crystal	case	functional	remark	result
the aqueous reaction NH2OH + Zr(OH)3(OZr(OH)3) → Zr(OH)3(ONH2) + Zr(OH)4	undissociated molecules at 1 mol/L in pure water, no explicit solvent	r2SCAN-D4/SMD//B3LYP-D4	checked against only a few measurements	Gibbs free energy change for the reaction at 25 °C -16.1 kJ mol⁻¹
aqueous reaction with reactants HF and Si(OH)2(GeH3)2 and products SiF(OH)2(GeH3) and GeH4	undissociated molecules at 1 mol/L in pure water, no explicit solvent	PBE0-D3(BJ)/SMD//B3LYP-D4	checked against only a few measurements; the continuum hydrates HF too weakly	Gibbs free energy change for the reaction at 25 °C -128.3 kJ mol⁻¹
aqueous reaction CH3C(O)OOH + H8OSi4 (SMILES O[SiH]1[SiH2][SiH2][SiH2]1) → CH3COOH + H8O2Si4 (SMILES O[SiH]1O[SiH2][SiH2][SiH2]1)	undissociated molecules at 1 mol/L in pure water, no explicit solvent	DLPNO-CCSD(T)/CBS//B3LYP-D4 plus ωB97M-V/SMD solvation	checked against only a few measurements	Gibbs free energy change for the reaction at 25 °C -558.7 kJ mol⁻¹
aqueous reaction with reactants HCl and Ge(OH)(GeH3)3 and products H2O and GeCl(GeH3)3	undissociated molecules at 1 mol/L in pure water, no explicit solvent	PBE0-D3(BJ)/SMD//B3LYP-D4	checked against only a few measurements	Gibbs free energy change for the reaction at 25 °C -65.1 kJ mol⁻¹
aqueous reaction with reactants H2O2 and Si(OH)(OSiH3)3 and products Si(OH)(OOH)(OSiH3)2 and SiH3(OH)	undissociated molecules at 1 mol/L in pure water, no explicit solvent	PBE0-D3(BJ)/SMD//B3LYP-D4	checked against only a few measurements	Gibbs free energy change for the reaction at 25 °C 32.4 kJ mol⁻¹
aqueous reaction HF + H16OSi10 (SMILES O[SiH]1[SiH]2[SiH2][SiH]3[SiH2][SiH]([SiH2]2)[SiH2][SiH]1[SiH2]3) → H17FOSi10 (SMILES O[SiH](F)[SiH]1[SiH2][SiH]2[SiH2][SiH2][SiH2][SiH]([SiH2]2)[SiH2]1)	undissociated molecules at 1 mol/L in pure water, no explicit solvent	r2SCAN-D4/SMD//B3LYP-D4	checked against only a few measurements; the continuum hydrates HF too weakly	Gibbs free energy change for the reaction at 25 °C -87.3 kJ mol⁻¹
aqueous reaction with reactants SiH(OH)(CH3)(SiH3) and HF and products SiF(OH)(CH3)(SiH3) and H2	undissociated molecules at 1 mol/L in pure water, no explicit solvent	r2SCAN-D4/SMD//B3LYP-D4	checked against only a few measurements; the continuum hydrates HF too weakly	Gibbs free energy change for the reaction at 25 °C -128.1 kJ mol⁻¹
reaction of Hf(OH)3(OHfF(OH)2) with HCl in water to yield HfFCl(OH)2 and Hf(OH)4	undissociated molecules at 1 mol/L in pure water, no explicit solvent	DLPNO-CCSD(T)/CBS//B3LYP-D4 plus ωB97M-V/SMD solvation	checked against only a few measurements	Gibbs free energy change for the reaction at 25 °C -22.2 kJ mol⁻¹
reaction of Zr(OH)3(OSi(OH)3) with HCl in water to yield Si(OH)4 and ZrCl(OH)3	undissociated molecules at 1 mol/L in pure water, no explicit solvent	DLPNO-CCSD(T)/CBS//B3LYP-D4 plus ωB97M-V/SMD solvation	checked against only a few measurements	Gibbs free energy change for the reaction at 25 °C -29.2 kJ mol⁻¹
aqueous reaction with reactants B(OH)3 and H2O2 and products H2O and B(OH)2(OOH)	undissociated molecules at 1 mol/L in pure water, no explicit solvent	PBE0-D3(BJ)/SMD//B3LYP-D4	checked against only a few measurements	Gibbs free energy change for the reaction at 25 °C 17.2 kJ mol⁻¹
aqueous reaction HF + H2F2O2Si2 (SMILES F[Si]1(F)O[SiH2]O1) → SiF3(OSiH2OH)	undissociated molecules at 1 mol/L in pure water, no explicit solvent	ωB97M-V/C-PCM//B3LYP-D4	checked against only a few measurements	Gibbs free energy change for the reaction at 25 °C -126.9 kJ mol⁻¹
reaction of Si(OH)3(OGe(OH)3) with HF in water to yield SiF(OH)3 and Ge(OH)4	undissociated molecules at 1 mol/L in pure water, no explicit solvent	ωB97M-V/SMD//B3LYP-D4	checked against only a few measurements; the continuum hydrates HF too weakly	Gibbs free energy change for the reaction at 25 °C -38.8 kJ mol⁻¹; electronic reaction energy ΔE -24.8 kJ mol⁻¹
aqueous reaction with reactants H2O2 and GeH(OH)(GeH3)2 and products H2O and Ge(OH)2(GeH3)2	undissociated molecules at 1 mol/L in pure water, no explicit solvent	ωB97M-V/SMD//B3LYP-D4	checked against only a few measurements	Gibbs free energy change for the reaction at 25 °C -376.1 kJ mol⁻¹; electronic reaction energy ΔE -393.0 kJ mol⁻¹
the aqueous reaction H3PO4 + Sn(OH)3(NHSn(OH)3) → Sn(OH)3(OP(O)(OH)2) + Sn(OH)3(NH2)	undissociated molecules at 1 mol/L in pure water, no explicit solvent	r2SCAN-D4/SMD//B3LYP-D4	checked against only a few measurements	Gibbs free energy change for the reaction at 25 °C -26.6 kJ mol⁻¹
the aqueous reaction H2O2 + SiH(OH)(AsH2)(SiH3) → H2O + Si(OH)2(AsH2)(SiH3)	undissociated molecules at 1 mol/L in pure water, no explicit solvent	LC-ωPBE-D3(BJ)/SMD//B3LYP-D4	checked against only a few measurements	Gibbs free energy change for the reaction at 25 °C -436.6 kJ mol⁻¹
the aqueous reaction H2O + GeH2(OH)(SnH3) → GeH2(OH)2 + SnH4	undissociated molecules at 1 mol/L in pure water, no explicit solvent	r2SCAN-D4/SMD//B3LYP-D4	checked against only a few measurements	Gibbs free energy change for the reaction at 25 °C -7.0 kJ mol⁻¹